Simulation summary

We ran r2SCAN on the Li_Si defect in SiO2 in P6_322 (1 out of 12) and found that its total magnetic moment per cell is 3 Bohr magnetons and its maximum atom-resolved spin moment is 0.618 Bohr magnetons.
When the (110) facet of HfPtNiIn in F-43m (film thickness 4.5 Å) is calculated with r2SCAN, the average nearest-neighbour interatomic distance is 2.594 angstrom, the slab thickness between the outermost nuclei is 2.829 angstrom and the shortest interatomic contact is 2.493 angstrom.
When the (10-10) surface of BaGdO3 in R-3c (5.3 Å film) is calculated with PBEsol, the E_vac − E_CBM is 4.19 eV.
When a (100) slab of Ta4WC5 (around 14 Å thick, {211} surface in the parent cubic setting, substitutional V on the outermost Ta sites) is calculated with HSE06 (remark: doubtful), the workfunction is 4.44 eV.